DFT results

DFT-PBEsol gives Si2MoVN4 [P3m1, #156] (remark: without LO-TO splitting) a top optical phonon of 891 cm-1.
DFT-HSE06 predicts that InGaAlN3 [P3m1] has a calculated band gap of 1.9 eV.
DFT-PBEsol gives AuAg [P-6m2, #187] an elastic constant C13 of 105.4 GPa, an elastic constant C33 of 219.6 GPa, an elastic constant C44 of 30.65 GPa, a Poisson's ratio (Hill average) of 0.390, a longitudinal speed of sound in a polycrystal of 3.560 km/s and a transverse speed of sound in a polycrystal of 1.511 km/s.
PET-OMat-S (machine-learned potential) gives Ti4CrC4 [I4/m, #87] a lowest optical phonon at the zone centre (negative if imaginary) of 125.9 cm⁻¹.
DFT-HSE06 predicts that Ga3AlBP5 [Imm2, #44] has a calculated band gap of 1.5 eV.
SG4 gives ZrMo2C [Cmmm, #65] a density of states within about 0.2 eV of the Fermi level of 0.844 states/eV per atom and a mean Fermi velocity of 3.408 10⁵ m/s.
DFT-HSE06 gives Zr2TaN3 [Immm, #71] a density of states within about 0.2 eV of the Fermi level of 0.293 states/eV per atom.
r²SCAN+D3(BJ) gives MgSnS3 [R-3, #148] a volume of 21 Å³/atom.
WC gives Pb5SSe3Te [I4mm, #107] (-0.75% uniaxial strain along [001]) an energy relative to the unstrained cell of 0.631 meV/atom and a uniaxial stress, positive in tension of -0.943 GPa.
DFT-PBEsol gives W3Cr5 [P4/mmm] (remark: without LO-TO splitting) a top optical phonon of 327 cm-1.
DFT-PBEsol predicts that Hg4SSeTe2 [P3m1, #156] has an energy of formation of -0.1 eV/atom.
DFT-PBEsol predicts that HfZrRh2P2 [R3m] has a volume of 17 Å³/atom.
DFT-HSE06 gives InAl2As2Bi [Pm, #6] (on the lattice of InAl2As2Sb) a calculated smallest direct gap of 0.273 eV.
DFT-r2SCAN predicts that Ni3Pd [I4/mmm, #139] has a density of 9.991 g/cm³, a mean distance to the nearest neighbour of 2.550 Å, a lattice constant a of 3.610 Å, a lattice constant c of 7.204 Å and a mean distance from the Ni site to its 12 nearest neighbours of 2.551 Å.
DFT-r2SCAN gives MgYAu2 [P63/mmc] a resistivity from phonons at 300 K (in the basal plane) of 21.82 μΩ cm, a resistivity from phonons at 300 K (along c) of 26.52 μΩ cm, an electron-phonon coupling constant λ of 0.471 and an electrons' mean free path at 300 K of 5.810 nm.
r²SCAN+D3(BJ)-ATM gives zinc-blende AlP (+3% shear strain between [110] and [001]) an energy relative to the unstrained cell of 3.849 meV/atom and a shear stress of 2.020 GPa.